DFT results

Crystal  Symmetry  Case  Functional  Remark  Result
NbW  Cmmm  -0.75% uniaxial strain along [010]  PET-OMat-S (machine-learned potential)  -  energy relative to the unstrained structure 0.512 meV/atom; stress along the uniaxial loading direction (positive for tension) -1.246 GPa
wurtzite SiC  -  biaxially strained by +1% in the (11-20) plane  GFN1-xTB (tight binding)  -  energy relative to the unstrained structure 3.201 meV/atom; average in-plane normal stress (+ tensile, − compressive) 4.497 GPa
TaNbW2O8  Cmm2  biaxially strained by -2% in the (010) plane  PET-OMat-S (machine-learned potential)  doubtful: it relaxed to a cell whose proportions differ from the given one's by over 8%  energy relative to the unstrained structure 15.84 meV/atom; average in-plane normal stress (+ tensile, − compressive) -10.53 GPa
CaHf2O5  Cmcm  +1.5% biaxial strain in the (001) plane, other dimensions held  MACE-MPA-0 (machine-learned potential)  -  energy relative to the unstrained structure 7.074 meV/atom; average in-plane normal stress (+ tensile, − compressive) 5.010 GPa